Computed values

PBEsol predicts that a (100)-oriented Cs2NF surface (space group Imm2) (7.4 Å film) has an E_vac − E_CBM of 3.43 eV.

LDA predicts that a neutral H interstitial (H_i) in cubic Laves phase HfZn2 (24-atom cell) (remark: doubtful: the average over energy may be far from the value at the Fermi level itself, and can even change the other way) has a DOS within ~0.4 eV of EF of 0.826 states/eV per atom.